First-principles data

When Bi2O3 (cubic) is measured, the band gap is 2.9 eV (300 K, approximate). When Bi2O3 (α (bismite), P21/c) is measured, the density is 9.371 g/cm³ (298 K, X-ray density). When Bi2O3 (β, tetragonal, P-421c) is measured, the band gap is 2.58 eV.
Task: estimate the HSE06+D3 result for Bi2O3 (space group P4/nmm).
Answer: theoretical smallest direct gap 1.51 eV, theoretical band gap in the presence of spin-orbit coupling 1.00 eV, D_calc 9.68 g/cc and energy relative to competing phases 118 meV per atom

Task: estimate the HSE06 result for monoclinic Ba2O6SbTl (space group C2/m).
Answer: theoretical smallest direct gap 1.49 eV